r2SCAN+rVV10 gives rhombohedral AgSnTe2 (R-3m) an electric field gradient Vzz at Ag of 0.56 ×10²¹ V/m², an Ag-site field-gradient asymmetry parameter of 0.00, an electric field gradient Vzz at Sn of 0.14 ×10²¹ V/m², a Sn-site field-gradient asymmetry parameter of 0.00, an electric field gradient Vzz at Te of 0.78 ×10²¹ V/m² and a Te-site field-gradient asymmetry parameter of 0.00.

r2SCAN predicts that Sc8BiSb5 (I-4) has an electric field gradient Vzz at Bi of 11.6 ×10²¹ V/m², a Bi-site field-gradient asymmetry parameter of 0.00, a Bi quadrupolar coupling constant CQ (absolute value) of 118 MHz and a highest-frequency Bi NQR line of 19.7 MHz.